Simulation summary

DFT-r2SCAN run on BeZnSnGeP4 (#39) finished: V/N = 20.0 Å3/atom